Calculated properties

When a substitutional Sr impurity at the Zn site in ZnInGaO4 (indium gallium zinc oxide) in R3m, No. 160 (ordered model, neutral, averaged over directions) is calculated with HSE06 (partly with r²SCAN force constants) + T-matrix and Boltzmann transport (remark: the same calculation in r2SCAN missed its lab check; the real, disordered material conducts heat much less well), the critical defect concentration for a 10% drop in κ_L at 300 K is 1.4e+19 per cm³ and the critical defect concentration for a 50% drop in κ_L at 300 K is 3.5e+20 per cm³.